compound	space group	system	functional	remark	substitutional energy [eV]
2H-AgInO₂	-	Sn incorporated on the In sublattice, 1 in 8	PBE	-	0.0
TiAl₂	No. 141	Zn incorporated on the Al sublattice (next to 6 Al and 6 Ti), 1 in 16	PBE	-	0.3
SnGe4Si	P3m1	P substituting for Sn, 1 in 4	PBE	doubtful: it includes the strain energy of another functional's geometry	0.2
HfSnS₄	No. 74	Ga incorporated on the Sn sublattice, 1 in 4	PBE	doubtful: it includes the strain energy of another functional's geometry	0.6
Sn₂Ge₃Si₇	No. 156	Bi incorporated on the Sn sublattice (next to 4 Si), 1 in 6	vdW-DF2	doubtful: it includes the strain energy of another functional's geometry	1.1
HfNbCN	No. 187	O incorporated on the C sublattice, 1 in 8	r2SCAN	doubtful: it includes the strain energy of another functional's geometry	-2.9
VFeN₂	No. 115	Mn incorporated on the vanadium sublattice, 1 in 8	PET-OMat-S (machine-learned potential)	-	0.9
ordered In₀.₅Ga₀.₂₅Al₀.₂₅As	No. 160	Cd incorporated on the Ga sublattice, 1 in 4	LDA	doubtful: it includes the strain energy of another functional's geometry	0.9